Computed values

## Sc2Ir3In (P-3m1)
r2SCAN results
Fermi-level DOS projected onto Sc 3d orbitals (per eV per Sc atom): 0.073
Fermi-level DOS projected onto Ir 5d orbitals (per eV per Ir atom): 0.070
Fermi-level DOS projected onto In 5s orbitals (per eV per In atom): 0.002
Fermi-level DOS projected onto In 5p orbitals (per eV per In atom): 0.028

## NaTl3Cl6 (P21/c)
r2SCAN results
r²SCAN bandgap excluding SOC: 2.10 eV

## CsGdMnSe3 (Cmcm)
r²SCAN+rVV10 results
convex hull distance ΔE_hull: 0.0 meV atom⁻¹
energy of cohesion: 4.45 eV/atom
crystallographic density D_x: 5.26 g/cm³

## Cs3Ga2F9 (P63/mmc)
r2SCAN results
occupation n_2p per F atom: 5.7
band center ε_2p − E_VBM of occupied F states: -1.04 eV

## Y12Si5S28 (P1)
r²SCAN + SOC results
hole-band spin splitting: 5 meV
VB spin-splitting coefficient α: 0.06 eV Å
conduction-band spin splitting: 0.00 meV

## SbP2O6 (Cmcm)
r2SCAN results
D(E_F): 0.051 per eV per atom

## K2MnZr2Te6 (C2/m)
r²SCAN+rVV10 results
effective mass m_n* for electrons 4° away from the a axis: 0.59 m_0
electron effective mass along the b axis: 0.88 m_0
electron effective mass at 4° from the normal to the ab plane: 4.3 m_0

## C10H16N4O5 (C2/c)
r²SCAN+rVV10 results
convex hull distance ΔE_hull: 143 meV atom⁻¹
energy of cohesion: 4.66 eV/atom
crystallographic density D_x: 1.46 g/cm³